At the PBEsol level, FePdPb4 (I422) shows a cell parameter a of 6.832 Å and a lattice constant c of 5.729 Å. At the PBE level, rhombohedral TiZrC₂ (R3̄m, #166) shows a cell parameter a of 3.210 Å and a lattice constant c of 15.63 Å.